| Compound | Symmetry | Case | Theory | Remark | Result |
|---|---|---|---|---|---|
| ruthenium (Ru) | #194 | Al impurity on the (0001) surface, unreconstructed, with the B step (close-packed, with a triangular microfacet), on the vicinal (01-19) surface with terraces 10.5 Å wide on average, between A and B steps in turn, one Al per 8.1 Å of step, with Al attached to the step as an adatom | DFT (PBEsol) | - | Δz above the unrelaxed step-edge atoms -0.15 Å; lateral distance from the unrelaxed step edge (positive towards the lower terrace) 2.21 Å; shortest aluminum-ruthenium distance 2.50 Å |
| SiH2Cl2* dissociation into SiHCl2* and H* on the Si-terminated C49-TiSi2(021) surface (a < c < b) | - | - | harmonic transition-state theory on RPBE//rev-vdW-DF2 | no saddle was found on the path; the reactant is unbound in this method, so this means little | lg(k_fwd/s⁻¹) at 200 °C 10.2; lg(k_fwd/s⁻¹) at 300 °C 10.6; lg(k_fwd/s⁻¹) at 400 °C 11.0 |
| the first transition state in the aqueous cleavage of the Si-N bond of Si(NH2)3-NHSiF3 (a cluster model of silicon nitride) by HF with H3O⁺ | - | 3 further explicit waters, etchant at 1 mol/L, its parts already together, associative path; at this point: Si-O forms and H transfer | ωB97M-V/SMD//B3LYP-D4 | - | bond order (Wiberg) of the Si–N linkage to the departing fragment 0.72; q_IAO(central Si) 1.77 e; IAO charge on the leaving N -1.22 e; WBI of the forming Si–O bond 0.15 |
| gas-phase reaction between SiH3N(CH3)2 and atomic Cl yielding SiH3N(CH2)(CH3) and HCl by abstraction | - | - | PW6B95-D3(BJ)//ωB97X-D3(BJ) | - | 298 K reaction enthalpy -52.3 kJ/mol |
| titanium carbide (TiC) | #225 | randomly distributed substitutional H on C sites, 5.8 per 100 lattice sites, or 12% of the C sites | r2SCAN on PBEsol geometries | - | DOS at EF 0.23 states/(eV atom) |
| thermal ALD of TiAl on Al-terminated γ-TiAl(110) from TiCpCl3, then Al(CH3)2Cl, then H2 | - | doses: 10 Pa for 2 s then 100 Pa for 10 s then 100 Pa for 10 s, with 5 s purges | a mean-field microkinetic model on RPBE//rev-vdW-DF2 (worse than guessing on published processes) | this model missed its lab check; the model has no sink for the precursor's carbon, so any that stays limits growth; saturation is unsure, as dense layers rebuild the surface; no growth of TiAl, with solid C favoured; that may be false, as this functional puts deposition too far uphill | net Al atom uptake per ALD cycle at 400 °C 0.00 atoms/nm²; net Ti atom uptake per ALD cycle at 400 °C 0.00 atoms/nm² |
| the aqueous cleavage of the Ge-H bond of Ge(SiH3)2F-H (a cluster model of SiGe) by HF2⁻ | - | 3 further explicit waters, etchant at 1 mol/L, direct path with no adduct | PBE0-D3(BJ)/SMD//B3LYP-D4 | this method missed its lab check | Gibbs free energy of association of the separated reactants into the reactant complex at 25 °C 19.0 kJ/mol; Gibbs energy of the transition state relative to the separated reactants (2 Ge-F bonds form, Ge-H breaks and H transfer, 25 °C) 120.7 kJ/mol; product-complex free energy at 25 °C, referenced to the free reactants 7.7 kJ/mol |
| gas-phase dissociative electron attachment e⁻ + InCl(NMe2) → In(NMe2) + Cl⁻ | - | - | B2GP-PLYP-D3(BJ)//ωB97X-D3(BJ) | not checked against measurements | thermochemical onset at 0 K -1.15 eV |
| second transition state in the aqueous cleavage of the Si-N bond of Si(OH)2-NH in the ring Si(OH)2NH(SiH2NH)2 (a cluster model of silicon nitride) by HF with H3O⁺ | - | 3 further explicit waters, etchant at 1 mol/L, its parts already together, associative path; at this point: H transfer | ωB97M-V/SMD//B3LYP-D4 | - | bond order (Wiberg) of the Si–N linkage to the departing fragment 0.42; q_IAO(central Si) 1.87 e; IAO charge on the leaving N -0.95 e |
| amorphous In-Ga-Zn oxide (In:Ga:Zn = 4:1:1) | - | Zn atom (bonded to 4 O; 3.97 Å from the defect) at an O vacancy (charge +2; the missing O was bonded to 1 In, 1 Ga and 2 Zn; nearest metals In at 2.3 Å, Zn at 2.4 Å, Zn at 2.5 Å, Ga at 3.1 Å and Zn at 3.2 Å) | HSE06 on r2SCAN geometries | such values missed their lab check; a learned potential made the glass; includes a lasting rearrangement of the glass | zinc-67 quadrupolar coupling C_Q 14.9 MHz |
| melt-quenched amorphous InGaZnO4 (quench rate 3 K/ps) | - | O atom (bonded to 1 In and 3 Ga; 2.55 Å from the defect) at an O vacancy holding two H (charge 0; as two H on metals; the missing O was bonded to 3 In and 1 Zn; nearest metals Zn at 1.9 Å, In at 2.2 Å, In at 2.2 Å, In at 2.3 Å and Ga at 3.1 Å) | r2SCAN meta-GGA | not checked against measurements; a learned potential made the glass; with the core hole its sign may differ | initial-state O 1s core-level binding energy shift relative to the O average in the defect-free film 0.31 eV; defect-induced initial-state shift in the O 1s binding energy of the same atom 0.01 eV |
| anatase-phase TiO2 in which 1 Y and 1 V replace Ti atoms in a cell of 8 formula units | - | lowest arrangement found, stress-free, space group Cm, the ideal anatase cell's axes a ≤ b, single domain at 0 K and fixed strain | DFT (PBEsol) | the same calculation in r2SCAN+rVV10 missed its lab check; a very soft mode makes the permittivity uncertain along one axis; functionals disagree over twofold along one direction; functionals give different space groups; the cell is polar, so this may be a frozen ferroelectric's response | average static dielectric constant 157; static dielectric constant ε0 in the a direction 391; εb(0) 58.6; static dielectric tensor component εcc 22.4 |
| hydrolysis of the In–N bond in the InN cluster model In(OH)F(H2O)-NHIn(OH)2(H2O) by H2O in aqueous solution | - | 3 further explicit waters, in pure water, hydrolysis | r2SCAN-D4/SMD//B3LYP-D4 | this method missed its lab check; the change with temperature is unreliable; the metal has fewer neighbors than in many solids, so may react far more easily than its film; the metal may hold too few waters; ωB97M-V's barriers on metals are below measured ones; forms with a further bridge, which can be much lower, were left out | log10 of the per-bond transition state theory rate in s⁻¹ at 80 °C in pure H2O 2.8; log10 of the per-bond transition state theory rate in s⁻¹ at 160 °C in pure H2O 4.7 |
| surface reaction Mo(CO)6(ads) + O(ads) → Mo(CO)5(ads) + CO2(ads) on Mo(110) | - | - | RPBE//rev-vdW-DF2 | a lower path, on which other bonds change too, may exist | activation energy Ea (reference: reactants adsorbed separately) 1.51 eV |
| a shorted capacitor of polar (Pca21) Hf0.5Zr0.5O2 (001) between Rh(001) electrodes | - | 8 cation planes thick, ordered alloy, fcc Rh strained to fit the film, abrupt single-domain model, polarization counted from cubic fluorite, planes counted from the interface that the polarization points away from | r2SCAN+rVV10 | not checked against measurements; the electrode is strained by up to 6.2%; an electrode reconstructed | N(EF) in cation plane 1 0.046 per eV per cation; N(EF) in cation plane 2 0.0023 per eV per cation; N(EF) in cation plane 3 0.00016 per eV per cation; N(EF) in cation plane 4 1.5e-05 per eV per cation; N(EF) in cation plane 5 4e-05 per eV per cation; N(EF) in cation plane 6 0.00050 per eV per cation |
| gaseous Pt(CO) | - | name: carbonylplatinum | CCSD(T)//ωB97X-D3(BJ) | not checked against measurements | vertical ionization potential 9.36 eV; electron affinity at the fixed neutral geometry 1.12 eV; electron affinity E(optimized neutral) − E(optimized anion) 1.19 eV; anion vertical detachment energy 1.18 eV |
| isolated neutral Ag–Os atom pair | - | lowest electronic state found, relative to the separate atoms | scalar-relativistic MP2 | not checked against measurements; lacks spin-orbit coupling, which matters here | E_int at R = 1.1 Å 162.8 eV; E_int at R = 1.2 Å 103.5 eV; E_int at R = 1.3 Å 66.20 eV; E_int at R = 1.4 Å 42.35 eV; E_int at R = 1.5 Å 27.34 eV; E_int at R = 1.6 Å 17.76 eV |
| hydroxylated anatase TiO2(001) (4.7 terminal OH per nm²) with adsorbed HCHO | - | coverage 0.78 per nm², intact | RPBE-D3//r2SCAN+rVV10 | not checked against measurements; the real surface's reconstruction is left out; at best metastable, as a reacted form is lower in r2SCAN+rVV10 | binding energy to the surface (negative if bound) -0.49 eV |
| amorphous In-Ga-Zn oxide (In:Ga:Zn = 1:1:2) | - | In atom (neighbours O at 2.05, 2.07, 2.17, 2.27 and 2.42 Å; nearest metal Zn at 3.10 Å; 3.54 Å from the defect) at an O vacancy (charge +2; the missing O was bonded to 1 In, 1 Ga and 2 Zn; nearest metals Zn at 1.8 Å, In at 2.3 Å, Zn at 2.5 Å, Zn at 3.0 Å and Ga at 3.1 Å) | r2SCAN meta-GGA | not checked against measurements; a learned potential made the glass; includes a lasting rearrangement of the glass; without the cell's charged background, about 0.2 eV higher per unit of positive charge; with the core hole its sign may differ | initial-state In 1s core-level binding energy shift relative to the In average in the defect-free film 0.29 eV; defect-induced initial-state shift in the In 1s binding energy of the same atom 0.40 eV |
| HBr adsorbed on bare θ-TaN(0001), ending in Ta | - | coverage 1.12 per nm², intact | vdW-DF2 | the surface is metastable, as it has a lower form; at best metastable, as a reacted form is lower in r2SCAN+rVV10 | shortest bond length between an Br atom of the adsorbate and an Ta atom of the surface 2.93 Å |
| gaseous SiI(OMe)2 | - | name: iododimethoxosilicon | ωB97M-V//ωB97X-D3(BJ) | - | I 5p contribution to the orbital occupied by the extra electron at the optimized anion geometry 34 %; Si 3p contribution to the orbital occupied by the extra electron at the optimized anion geometry 28 %; Si 3s contribution to the orbital occupied by the extra electron at the optimized anion geometry 23 %; O 2p contribution to the orbital occupied by the extra electron at the optimized anion geometry 9 %; RMS radius of the excess-electron orbital in the relaxed anion 2.2 Å |
| sinoite (disilicon dinitride oxide) | - | nearest-neighbor V(N)–C(N) pair, charge -1, spin 1/2, about C1 symmetry, nucleus: N with 3 Si at 1.69 to 1.74 Å, 1.72 Å from the atom with the most spin | HSE06 hybrid DFT | - | smallest-magnitude principal value of the ¹⁴N hyperfine tensor 14.2 MHz; intermediate-magnitude principal value of the ¹⁴N hyperfine tensor 14.5 MHz; largest-magnitude principal value of the ¹⁴N hyperfine tensor 19.4 MHz; core polarisation term of the ¹⁴N isotropic HFCC -1.17 MHz |
| amorphous indium gallium zinc oxide with an atomic ratio of In:Ga:Zn = 1:2:1 | - | O atom (neighbours Ga at 1.93 Å (which has 4 O), In at 2.18 Å (5 O), In at 2.24 Å (6 O), In at 2.24 Å (5 O); 2.46 Å from the defect) at an O vacancy holding one H (charge +1; as H on metal; the missing O was bonded to 1 In, 2 Ga and 1 Zn; nearest metals Ga at 1.8 Å, In at 2.0 Å, Ga at 2.5 Å, Zn at 2.6 Å and Ga at 3.7 Å) | r2SCAN ΔSCF | not checked against measurements; a learned potential made the glass; without the cell's charged background, about 0.2 eV higher per unit of positive charge | ΔBE(O 1s) relative to the O mean in the defect-free film 0.91 eV |
| Al2O3-covered, arsenic-terminated In0.5Ga0.5As(001) | - | Al atom (bonded to 3 O at 1.81 to 1.85 Å and 1 As at 2.43 Å; 1.1 Å into the amorphous Al2O3 from the interface) in a stack | HSE06 ΔSCF | atoms' shifts narrowly missed their lab check; one small model of the interface; the alloy is an ordered stand-in; the frozen core made Al's shifts 12% off in test molecules | Al 2p CLS vs. mean BE inside a-Al2O3 -1.22 eV |